{"compound": "α-cristobalite SiO2(101) with 4.9 single silanols per nm²", "system": "P atom (in C2H6O3P; bonded to 3 O, and to O of the surface) of the adsorbed product of the step O-H* + PO(OMe)3 → O-PO(OMe)2* + MeOH, coverage 0.61 per nm²", "method": "r2SCAN ΔSCF on r2SCAN+rVV10 geometries", "remark": "its lab check passed, but had no case like this; the product may have lower forms", "P 2p3/2 binding energy (referenced to the vacuum level of the adsorbate-free surface, calibrated to one measured line) [eV]": 140.25}